r2SCAN+rVV10 gives the (010) Ag₂CdGeTeS₃ surface (Cm) (remark: on (010), with the saddle 0.64 eV below the gas) an activation barrier Ea for dissociating gaseous H₂S on the surface with the exchange-correlation functional employed of 0.00 eV.